{"compound": "LuSeO3Cl(010)", "space_group": "Pnma, no. 62", "system": "film thickness 10.2 Å", "method": "HSE06", "calculated smallest direct gap [eV]": 5.950}
{"compound": "CdZn2Te3(100)", "space_group": "Cmc21, no. 36", "system": "film thickness 6.6 Å", "method": "LDA", "calculated smallest direct gap [eV]": 2.079}